Simulation summary

[LDA] ordered AlTe₀.₅Se₀.₅ (P6̄m2, No. 187): E_f = -0.51 eV per atom